When Mg₂VO₃ (Cm, #8) is calculated with r²SCAN+U, the energy lowering from the most stable collinear to a spiral spin structure is 8.5 meV per magnetic atom, the magnitude of the spin-spiral wave vector q is 320 ° per nm, the pitch length of the magnetic spiral is 11 Å and the canting angle from collinear alignment of the spin spiral's closest spins that rotate relative to each other is 82 °.
We ran G0W0 with the Bethe-Salpeter equation (from r²SCAN) on BeB₂O₄ (I4̄2d, #122) (remark: estimated for the indirect exciton, with the direct one at 10.16 eV) and found that its calculated G0W0+BSE optical gap is 9.95 eV.
We ran GGA-PBEsol on Ir₂ReO₆ (P4₂/mnm, #136) (remark: the magnetic order is undecided) and found that its magnetic moment per atom is 0.1 μB/atom.
We ran r²SCAN on MgPd₃ (P6₃/mmc, #194) and found that its E_form is -0.5 eV atom⁻¹.